First-principles data

compound	space group	case	experiment	theory	calculated band gap [eV]
Fr4OCl2(100) surface	#139	film thickness 5.8 Å	-	DFT (PBEsol)	1.02
Ti2NbAl5(100) surface	#139	film thickness 3.9 Å	-	HISS	0.00
Rb2KTaNb2O9	#156	-	-	DFT (PBEsol)	2.24
Zr4N5(100) surface	#87	film thickness 14.4 Å	-	HSE06 hybrid DFT	0.00
Pb3CdS2Se2	#166	-	-	r²SCAN+rVV10	0.73
Y3AuZn2	#123	-	-	DFT (PBEsol)	0.00
PbO2	Pnma	(001) surface, 11.3 Å film	bulk PbO2 (β, P42/mnm): optical gap = 1.7 eV	DFT (PBEsol)	0.17
Hf6Zn7(10-11) surface	#166	film thickness 13.3 Å	-	r2SCAN meta-GGA	0.00
PbCdSn2Se2S2	#12	-	-	DFT (PBEsol)	0.26
IrSiTe(001) surface	#14	film thickness 14.5 Å	-	HSE12s	0.00
BaMgGa3	-	(100) film, about 14 Å thick, with Al for the outermost Ga	-	HISS	0.00
AgInTeSe	Pc	-	-	CAM-B3LYP	3.45
HfCoSi(100) surface	#139	film thickness 7.4 Å	-	DFT (PBEsol)	0.00
La4Sc	-	slab cut parallel to the (110) plane, thickness ≈ 8 Å, indexed as {100} in the underlying cubic cell, Y substituted for the outermost La	-	HISS	0.00
RuNi8	I4/mmm	(110) surface, 10.5 Å film	-	HSE06 hybrid DFT	0.00
Hf2TiTe6	#148	freestanding sheet, 2-layer	-	HSE06+D3(BJ)	0.00